Simulation summary

With LAK on r²SCAN geometries, we obtain for an O atom (bonded to 2 In and 2 Ga; to 1 In and 2 Ga without the defect; 3.26 Å from the defect) at an O vacancy holding one H (charge -1; as H on metal; the missing O was bonded to 1 In, 1 Ga and 1 Zn; nearest metals In at 1.9 Å, Ga at 2.0 Å, Zn at 2.4 Å, In at 2.5 Å and Ga at 3.0 Å) in non-crystalline In–Ga–Zn oxide with [In]:[Ga]:[Zn] = 3:2:1 (remark: such values missed their lab check; a learned potential made the glass; it may ionize in a larger cell; metals trap two of the electrons, and in HSE06 such forms are almost never as stable as charge +1; includes a lasting rearrangement of the glass) a quadrupole coupling C_Q of ¹⁷O of 2.22 MHz.
Calculations on an O atom (bonded to 2 Ga and 1 Zn at 1.85 to 1.96 Å) in amorphous In-Ga-Zn oxide (In:Ga:Zn = 1:3:6) (defect-free, quenched sample 5) with HSE06 on r²SCAN geometries (remark: such values missed their lab check; a learned potential made the glass) yield a quadrupole coupling C_Q of ¹⁷O of 4.65 MHz.
With HSE06 on r²SCAN geometries, we obtain for an O atom (bonded to 4 Zn; 2.27 Å from the defect) at interstitial H (charge +1; as a hydroxyl; nearest metals Zn at 2.4 Å, Zn at 2.4 Å, Zn at 2.6 Å, Zn at 2.6 Å and In at 2.7 Å) in amorphous In-Zn oxide (In:Zn = 1:5) (remark: such values missed their lab check; a learned potential made the glass) a quadrupole coupling C_Q of ¹⁷O of 2.30 MHz.
With HSE06 on r²SCAN geometries, we obtain for an O atom (bonded to 1 In and 3 Zn; 3.16 Å from the defect) at an O vacancy (charge +2; the missing O was bonded to 5 Zn; nearest metals Zn at 2.0 Å, Zn at 2.1 Å, Zn at 2.1 Å, Zn at 2.5 Å and Zn at 2.5 Å) in a-InZnO (In:Zn = 1:2) (remark: such values missed their lab check; a learned potential made the glass; includes a lasting rearrangement of the glass) a quadrupole coupling C_Q of ¹⁷O of 2.45 MHz.
Calculations on an O atom (bonded to 4 In at 2.12 to 2.32 Å) in non-crystalline In–Ga–Zn oxide with [In]:[Ga]:[Zn] = 3:1:1 (quenched structure 6, no defects) with DFT (r2SCAN) (remark: such values missed their lab check; a learned potential made the glass) yield a quadrupole coupling C_Q of ¹⁷O of -3.12 MHz and a field-gradient asymmetry η of 0.48.
With LAK on r²SCAN geometries, we obtain for an O atom (of a hydroxyl; neighbours In at 2.12 Å (which has 6 O), In at 2.12 Å (6 O); H at 0.966 Å; 0.97 Å from the defect) at interstitial H (charge +1; as a hydroxyl; nearest metals In at 2.5 Å, In at 2.5 Å, Ga at 2.5 Å, Ga at 2.5 Å and In at 2.9 Å) in non-crystalline In–Ga–Zn oxide with [In]:[Ga]:[Zn] = 2:1:1 (remark: such values missed their lab check; a learned potential made the glass) a quadrupole coupling C_Q of ¹⁷O of -6.80 MHz and a field-gradient asymmetry η of 0.09.
Calculations on an O atom (bonded to 1 Ga and 3 Zn at 1.87 to 2.08 Å) in a-GaZnO (Ga:Zn = 1:1) (quenched structure 8, no defects) with HSE06 on r²SCAN geometries (remark: such values missed their lab check; a learned potential made the glass) yield a quadrupole coupling C_Q of ¹⁷O of -2.02 MHz.
With DFT (r2SCAN), we obtain for an O atom (bonded to 3 In and 1 Ga; 3.39 Å from the defect) at an O vacancy (charge +2; the missing O was bonded to 4 In; nearest metals In at 2.1 Å, In at 2.2 Å, In at 2.4 Å, In at 2.7 Å and In at 3.2 Å) in a-InGaO (In:Ga = 2:1) (remark: such values missed their lab check; a learned potential made the glass) a quadrupole coupling C_Q of ¹⁷O of 1.04 MHz and a field-gradient asymmetry η of 0.40.
With HSE06 on r²SCAN geometries, we obtain for an O atom (bonded to 3 Ga; 2.69 Å from the defect) at an O vacancy holding one H (charge +1; as H on metal; the missing O was bonded to 2 Ga and 1 Zn; nearest metals Ga at 1.8 Å, Ga at 2.2 Å, Zn at 2.4 Å, Ga at 2.9 Å and Ga at 3.1 Å) in amorphous Ga-Zn oxide (Ga:Zn = 5:1) (remark: such values missed their lab check; a learned potential made the glass) a quadrupole coupling C_Q of ¹⁷O of 6.13 MHz.
Calculations on an O atom (bonded to 1 In, 2 Ga and 1 Zn; 3.74 Å from the defect) at an O vacancy (charge +2; the missing O was bonded to 3 Ga; nearest metals Ga at 1.6 Å, Ga at 2.1 Å, Ga at 2.7 Å, Ga at 2.7 Å and In at 3.2 Å) in a-InGaZnO4 (cooling rate 3 K/ps) with HSE06 on r²SCAN geometries (remark: such values missed their lab check; a learned potential made the glass; includes a lasting rearrangement of the glass) yield a quadrupole coupling C_Q of ¹⁷O of -3.04 MHz.
With DFT (r2SCAN), we obtain for an O atom (bonded to 3 In and 1 Zn; 3.60 Å from the defect) at an O vacancy (charge 0; the missing O was bonded to 2 Ga and 1 Zn; nearest metals Ga at 1.5 Å, Ga at 1.7 Å, Zn at 2.1 Å, Ga at 3.2 Å and In at 3.5 Å) in non-crystalline In–Ga–Zn oxide with [In]:[Ga]:[Zn] = 10:1:1 (remark: such values missed their lab check; a learned potential made the glass; it may ionize in a larger cell) a quadrupole coupling C_Q of ¹⁷O of -1.40 MHz and a field-gradient asymmetry η of 0.84.
With DFT (r2SCAN), we obtain for an O atom (bonded to 2 Ga and 1 Zn at 1.83 to 1.94 Å) (the lower in coupling of 2 such) in amorphous Ga-Zn oxide (Ga:Zn = 2:1) (defect-free, quenched sample 4) (remark: such values missed their lab check; a learned potential made the glass) a quadrupole coupling C_Q of ¹⁷O of 4.91 MHz and a field-gradient asymmetry η of 0.73.